DFT results

r2SCAN gives monoclinic Ni3Bi4 [C2/m] an elastic constant (C11) of 125 GPa, an elastic constant (C12) of 51.9 GPa, an elastic constant (C13) of 45.9 GPa, an elastic constant (C22) of 134 GPa, an elastic constant (C23) of 57.7 GPa and an elastic constant (C33) of 112 GPa. r2SCAN gives orthorhombic Y2CuS [Cmcm] an elastic constant (C44) of 39.6 GPa, an elastic constant (C55) of 65.8 GPa and an elastic constant (C66) of 22.6 GPa. r2SCAN predicts that tetragonal EuPd2Si2 [I4/mmm] has an elastic constant (C11) of 175 GPa, an elastic constant (C12) of 69.1 GPa, an elastic constant (C13) of 92.8 GPa, an elastic constant (C33) of 185 GPa, an elastic constant (C44) of 65.7 GPa and an elastic constant (C66) of 36.4 GPa. r2SCAN predicts that monoclinic Sr3IrAu [C2/m] has an elastic constant (C46) of -4.4 GPa.